DFT results

Compound & System & Theory & Remark & Initial-state average ICOHP of the back bonds to Ru left unbroken, for surface Ru that gains 1 added N neighbors [eV] & Bond-averaged ICOHP for intact back bonds from surface Ru with 1 added N to neighboring Ru, after modification [eV] \\
\hline
initially bare Ru(0001), after adsorbing 5.3 N per nm² & 0.76 nm² cell & r2SCAN+rVV10 & from a provisional projection & -1.57 & -1.38 \\